First-principles data

r2SCAN predicts that Ga3AlPBiAs2 (space group Pm) has a mean interatomic distance between arsenic and its 4 nearest neighbouring atoms of 2.473 angstrom and a mean interatomic distance between bismuth and its 4 nearest neighbouring atoms of 2.668 angstrom.